At the QSGW level, ilmenite-type NbLiO₃ (space group R-3) (+2.25% strain along the [1-100] axis, no transverse cell relaxation) shows a computed energy gap of 6.90 eV. When unstrained NbLiO3 (R3c) is measured, the band gap is 4.0 eV (approximate value).

At the r²SCAN+D3(BJ) level, C₉H₅N (space group P-1) (under 1 GPa pressure) shows a lowest q = 0 optical phonon frequency ν_opt (minus sign if imaginary) of 34.34 cm^-1.

At the HSE06 hybrid DFT level, NaLi2AcP2 (space group P-3m1) (+1.6% uniaxial strain along [0001], other dimensions held) shows a computed direct band gap of 1.837 eV, a median energy of optical transitions of 4.811 eV, a total energy per atom referenced to zero strain of 1.436 meV atom⁻¹ and a uniaxial stress (+ tensile, − compressive) of 1.496 GPa.

At the mTASK level, ReTa₃S₆Se₂ (space group Imm2) ((010)-plane biaxial strain: +3%, cell clamped out of plane) shows a computed energy gap of 0.00 eV.

At the rev-vdW-DF2 level, Ni2CrS4 (space group I-42m) shows a N(E) within ~0.2 eV of EF of 0.878 states/eV per atom.

At the DFT (PBEsol) level, NbMo₆ intermetallic (space group Fmmm) shows a N(E) within ~0.2 eV of EF of 0.532 states/eV per atom, a GH of 115.6 GPa, a Young's modulus (Voigt–Reuss–Hill average) of 302.8 GPa, an isotropic Poisson ratio (VRH) of 0.309, a polycrystalline longitudinal elastic wave velocity vl of 6.420 km/s and a transverse elastic wave velocity in the polycrystal of 3.372 km/s.

At the HSE06 hybrid DFT level, NbNi₂ intermetallic (space group I4/mmm) shows a bulk elastic modulus of 221 GPa.

At the PBEsol+SOC level, the barium iron rhodium oxide BaFeRhO₆ (space group P312) (under 1.5 GPa pressure) (remark: doubtful) shows a N(E) within ~0.2 eV of EF of 0.284 states/eV per atom, a maximum local spin moment of 1.777 Bohr magnetons and a maximum absolute site-resolved orbital moment m_orb of 0.014 Bohr magnetons.

At the r2SCAN meta-GGA level, a 2D slab of ScGeBiTe₄ shows a mh* (harmonic average over directions) of 0.421 m₀.

At the HSE06+D3 level, C6F4I2 (space group P21/c) (at 1 GPa) shows a distance from C to its farthest first-shell neighbor of 1.384 Å and a ΔV/V of -9.318 %.

At the DFT-LDA level, the strontium palladium oxide SrPd₄O₈ (space group R-3m) (remark: doubtful: it includes the strain energy of another functional's geometry) shows a formation energy per atom of -1.06 eV atom⁻¹.

According to r2SCAN meta-GGA, Mn₂RuSn intermetallic (space group F-43m) (↑↑↓↓ spin order) (remark: doubtful) has a ΔE vs. the calculation with initially parallel spins of 34.87 meV per Mn atom.

At the DFT (PBEsol) level, the zinc bromide ZnBr₃ (space group C2) (lattice parameters set to CdBr₃ values) (remark: doubtful) shows a polycrystalline longitudinal elastic wave velocity vl of 1.226 km/s, a transverse elastic wave velocity in the polycrystal of 0.850 km/s and an elastic Debye temperature θD of 83.97 K.

According to HSE06+D3, CH₅NSe₂ (space group Pc) (under 4 GPa pressure) has a computed energy gap of 1.49 eV.

According to r2SCAN meta-GGA, B2 IrTi (under 4 GPa pressure) has a reflectivity at 589 nm of 41.74 % and a n at 193 nm of 1.033.

According to AM05, Sn₄SSeTe₂ (space group C2/m) has an atomic volume of 28.5 Å³ per atom.

At the SOGGA11 level, the francium rubidium tantalum telluride FrRb₂TaTe₄ (space group I-42m) shows a computed direct band gap of 1.766 eV.

According to SevenNet-0+D3(BJ) (machine-learned potential), Ga4InAs2Sb3 (space group Imm2) (remark: without LO-TO splitting) has a maximum zone-center phonon frequency (no LO-TO splitting) of 209 cm^-1.

At the DFT-LDA level, GaMnIr₂ intermetallic (space group P4/mmm) (collinear up-up-down state) shows a N(E) within ~0.4 eV of EF of 0.532 states/eV per atom, a spin polarization ratio near the Fermi energy of 18.94 %, a maximum local spin moment of 3.316 Bohr magnetons and a ΔE vs. the calculation with initially parallel spins of 24.95 meV per Mn atom.

At the SOGGA level, the barium niobium fluoride BaNbF₆ (space group Fm-3m) (lattice parameters set to SrNbF₆ values) (remark: doubtful: the average over energy may be far from the value at the Fermi level itself, and can even change the other way) shows a N(E) within ~0.2 eV of EF of 1.581 states/eV per atom.

According to HSE06 hybrid DFT, K2Li2HfTe4 (space group C2/m) has a D_calc of 4.780 g/cc, an average nearest-neighbour interatomic distance of 2.906 Å, a cell parameter a of 16.12 Å, a lattice constant b of 4.325 Å, a c of 8.309 Å and a cell angle beta (conventional cell) of 110.5 deg.

At the HSE06+D3 level, C₁₆H₂₈N₂O₂Hg (space group C2) shows a computed energy gap of 3.79 eV.

According to r2SCAN meta-GGA, Cd2PtSn (space group Cmc21) has a D_calc of 10.62 g/cc, an average nearest-neighbour interatomic distance of 2.774 Å, a cell parameter a of 4.038 Å, a lattice constant b of 9.761 Å, a c of 8.547 Å and a first-shell ⟨d⟩ at the Cd site of 3.184 Å.

At the r2SCAN meta-GGA level, SnGe (space group Amm2) (-1.5% uniaxial strain along [100]) (remark: doubtful) shows a total energy per atom referenced to zero strain of 1.068 meV atom⁻¹.